{"formula": "MnAlIrO6", "sg": "P-31c", "xc": "r2SCAN+U", "rms displacement at 298 K (O, c) [Å]": 0.069, "rms displacement at 298 K (O, perpendicular to c) [Å]": 0.066}
{"formula": "PdSeO4", "sg": "C2/c", "case": "positive charge carriers (holes)", "xc": "r2SCAN with spin–orbit coupling", "remark": "The undoped crystal's own electrons and holes change the coefficient by 10 μV/K or more up to 10¹⁸ per cm³ at 900 K, and the second set's often at heavier doping and lower temperature too. Those values hang on the gap, and on giving electrons and holes the same relaxation time. r2SCAN usually makes a gap too narrow. HSE06 gives these bands a gap of 3.26 eV; The holes are so heavy that they may hop rather than move in bands, which the calculation assumes", "Seebeck coefficient at 300 K (doping 1e+18 per cm³) [μV/K]": 762, "Seebeck coefficient at 300 K (doping 1e+19 per cm³) [μV/K]": 563, "Seebeck coefficient at 300 K (doping 1e+20 per cm³) [μV/K]": 366, "Seebeck coefficient at 300 K (doping 1e+21 per cm³) [μV/K]": 177}
{"formula": "HgZnTe2", "sg": "Cm", "case": "electrons", "xc": "HSE06 with spin–orbit coupling", "Seebeck coefficient at 900 K (doping 1e+18 per cm³) [μV/K]": -302, "Seebeck coefficient at 900 K (doping 1e+19 per cm³) [μV/K]": -139}
{"formula": "Hg2ZnS3", "sg": "Cmc21", "case": "electrons in the conduction band", "xc": "r2SCAN with spin–orbit coupling", "remark": "The undoped crystal's own electrons and holes change the coefficient by 10 μV/K or more up to 10¹⁸ per cm³ at 900 K, and the second set's often at heavier doping and lower temperature too. Those values hang on the gap, and on giving electrons and holes the same relaxation time. r2SCAN usually makes a gap too narrow. HSE06 gives these bands a gap of 1.25 eV", "Seebeck coefficient at 600 K (doping 1e+18 per cm³) [μV/K]": -281, "Seebeck coefficient at 600 K (doping 1e+19 per cm³) [μV/K]": -120}